First-principles data

Formula	Symmetry	System	Method	Remark	Result
tetragonal YMg₈Cu₄ intermetallic	I4/mmm	-	RPBE	-	RPBE-calculated hydrogen adsorption energy ΔE_H* -0.535 eV; RPBE Ead(CO) -1.39 eV; H adsorption energy minus CO adsorption energy (RPBE) 0.86 eV
MgW2O6	Pmn21	-	r²SCAN+U+rVV10	-	bulk modulus B0 146 GPa
C15 SrIr₂	-	-	r²SCAN	-	highest magnetic moment on any atom 0.26 Bohr magnetons; magnetization 0.10 T; magnitude of the spin polarization at the Fermi level 4 %; energy of the lowest non-ferromagnetic order relative to the ferromagnetic state 6 meV per magnetic atom
tetragonal mercury beryllium selenide (Hg₄BeSe₅)	I-4	K at an interstitial site	a hydrogen-like model (on r²SCAN+rVV10's band mass)	a hydrogen-like estimate	donor energy level below the bottom of the conduction band 0.00 eV; depth of the deepest CTL from the closest band edge 0.00 eV
hexagonal gold titanium nitride (AuTi₅N₄)	P6₃/mmc	-	GGA-PBEsol	-	G-modulus 119 GPa; Young's modulus of elasticity 306 GPa
orthorhombic Sr₃CuAg₂ intermetallic	Pnma	-	r²SCAN+rVV10	-	G-modulus 15 GPa; Young's modulus of elasticity 38 GPa
CoAl31Bi16Sb16	C2	-	HSE	-	calculated electronic band gap 0.0 eV
Ba3Hf2O7	I4/mmm	-	HSE	-	volume 16 Å3/atom
rhombohedral strontium ruthenium oxide (SrRu₂O₈)	R-3	-	r²SCAN	-	E_form -1.3 eV atom⁻¹
tetragonal strontium bismuth oxide (Sr₅Bi₂O₂)	P4/mmm	(101) face	r²SCAN	-	E_vac − E_VBM 3.4 eV
orthorhombic sodium lithium aluminum phosphide (Na₂LiAlP₂)	Ibam	-	r²SCAN+rVV10	-	calculated minimum vertical gap between the valence and conduction bands 2.41 eV
Ag2BeSiTe4	I-42m	no spin	r²SCAN	-	E_form -0.1 eV atom⁻¹